DFT results

* MgHf2Ru5B2 [P4/mbm]: r2SCAN meta-GGA average Bader volume of Mg 4.9 Å³, average Bader volume of Hf 12.4 Å³, average Bader volume of Ru 17.9 Å³, average Bader volume of B 7.6 Å³
* C3H9AlO9 [R-3]: r2SCAN+rVV10 average Bader volume of Al 3.1 Å³, average Bader volume of H 3.0 Å³, average Bader volume of C 6.4 Å³, average Bader volume of O 16.6 Å³
* CaZn3 [Cmcm]: r2SCAN meta-GGA average Bader volume of Ca 14.0 Å³, average Bader volume of Zn 20.3 Å³
* CaThBr6 [Pmma]: r2SCAN+rVV10 average Bader volume of Ca 14.0 Å³, average Bader volume of Th 20.5 Å³, average Bader volume of Br 32.9 Å³
* Rb3Co2Cl8 [R-3m]: r2SCAN+U+rVV10 average Bader volume of Rb 28.3 Å³, average Bader volume of Co 11.8 Å³, average Bader volume of Cl 33.6 Å³
* CuGaAl2 [Cmcm]: r2SCAN meta-GGA average Bader volume of Cu 21.6 Å³, average Bader volume of Ga 17.5 Å³, average Bader volume of Al 11.6 Å³
* MgNi3B2 [P6422]: r2SCAN meta-GGA average Bader volume of Mg 5.4 Å³, average Bader volume of Ni 12.3 Å³, average Bader volume of B 8.2 Å³
* CsLaCd2Cl8 [P-1]: r2SCAN+rVV10 average Bader volume of Cs 38.9 Å³, average Bader volume of La 20.9 Å³, average Bader volume of Cd 18.1 Å³, average Bader volume of Cl 33.0 Å³
* FeRuRh6 [P4/mmm]: r2SCAN meta-GGA average Bader volume of Fe 10.0 Å³, average Bader volume of Ru 13.4 Å³, average Bader volume of Rh 14.2 Å³
* CaLa6Mg5 [Cmmm]: r2SCAN meta-GGA average Bader volume of Ca 19.6 Å³, average Bader volume of La 34.6 Å³, average Bader volume of Mg 33.0 Å³
* Mg2RuGa3 [Cmcm]: r2SCAN meta-GGA average Bader volume of Mg 6.3 Å³, average Bader volume of Ru 24.9 Å³, average Bader volume of Ga 20.1 Å³
* Rb7ZrP4 [Pmn21]: r2SCAN+rVV10 average Bader volume of Rb 30.1 Å³, average Bader volume of Zr 16.8 Å³, average Bader volume of P 46.4 Å³
* PuSe2Br2 [P-1]: r2SCAN+rVV10 average Bader volume of Pu 19.2 Å³, average Bader volume of Se 31.2 Å³, average Bader volume of Br 35.8 Å³
* Hf2CuGa3 [Cm]: r2SCAN meta-GGA average Bader volume of Hf 15.3 Å³, average Bader volume of Cu 15.2 Å³, average Bader volume of Ga 17.5 Å³
* Ba2PdO2F2 [I4/mmm]: r2SCAN meta-GGA average Bader volume of Ba 22.8 Å³, average Bader volume of Pd 19.8 Å³, average Bader volume of O 12.6 Å³, average Bader volume of F 15.3 Å³
* K2Pa2USe6 [C2/m]: r2SCAN+rVV10 average Bader volume of K 22.1 Å³, average Bader volume of Pa 22.4 Å³, average Bader volume of U 22.6 Å³, average Bader volume of Se 39.1 Å³
* Mo3N2Cl11 [Pca21]: r2SCAN+U+rVV10 average Bader volume of Mo 11.2 Å³, average Bader volume of N 15.0 Å³, average Bader volume of Cl 30.9 Å³
* Ag2PoSe3 [C2/c]: r2SCAN+rVV10 average Bader volume of Ag 19.2 Å³, average Bader volume of Po 23.9 Å³, average Bader volume of Se 25.6 Å³
* Fr2Pb3I8 [C2/m]: r2SCAN+rVV10 average Bader volume of Fr 45.6 Å³, average Bader volume of Pb 27.1 Å³, average Bader volume of I 54.9 Å³
* BaRhGe [P21/c]: r2SCAN meta-GGA average Bader volume of Ba 29.1 Å³, average Bader volume of Rh 25.6 Å³, average Bader volume of Ge 26.2 Å³
* C6H15ClN4O2 [P1]: r2SCAN+rVV10 average Bader volume of C 6.5 Å³, average Bader volume of H 4.4 Å³, average Bader volume of O 16.1 Å³, average Bader volume of N 14.8 Å³, average Bader volume of Cl 35.6 Å³
* Ni3RuPt [P-1]: r2SCAN meta-GGA average Bader volume of Ni 10.4 Å³, average Bader volume of Ru 13.9 Å³, average Bader volume of Pt 16.4 Å³
* Y8GeSb4Se3 [R-3m]: r2SCAN+rVV10 average Bader volume of Y 16.5 Å³, average Bader volume of Ge 35.9 Å³, average Bader volume of Sb 40.3 Å³, average Bader volume of Se 33.5 Å³
* InSb2Te [C2/m]: r2SCAN+rVV10 average Bader volume of In 23.0 Å³, average Bader volume of Sb 30.2 Å³, average Bader volume of Te 35.1 Å³
* Cr2Rh5 [C2/c]: r2SCAN meta-GGA average Bader volume of Cr 9.9 Å³, average Bader volume of Rh 15.0 Å³
* HgCd2Se3 [Cc]: r2SCAN+rVV10 average Bader volume of Hg 27.2 Å³, average Bader volume of Cd 22.2 Å³, average Bader volume of Se 33.3 Å³
* Sr3Ni2O6 [R-3c]: r2SCAN+U average Bader volume of Sr 15.6 Å³, average Bader volume of Ni 8.6 Å³, average Bader volume of O 12.7 Å³
* YTaIr2Sb2 [Pmn21]: r2SCAN meta-GGA average Bader volume of Y 14.9 Å³, average Bader volume of Ta 15.2 Å³, average Bader volume of Ir 24.8 Å³, average Bader volume of Sb 24.6 Å³
* Ba6Sn2Ge [P-62m]: r2SCAN meta-GGA average Bader volume of Ba 34.4 Å³, average Bader volume of Sn 60.7 Å³, average Bader volume of Ge 53.3 Å³
* FeNi4Ru [P-1]: r2SCAN meta-GGA average Bader volume of Fe 10.3 Å³, average Bader volume of Ni 11.0 Å³, average Bader volume of Ru 14.1 Å³
* LaAg(CO3)2 [C2/c]: r2SCAN meta-GGA average Bader volume of Ag 22.5 Å³, average Bader volume of La 18.4 Å³, average Bader volume of C 3.1 Å³, average Bader volume of O 15.0 Å³
* YPt2GeSi [P4/nmm]: r2SCAN meta-GGA average Bader volume of Y 15.1 Å³, average Bader volume of Pt 23.5 Å³, average Bader volume of Ge 15.4 Å³, average Bader volume of Si 11.4 Å³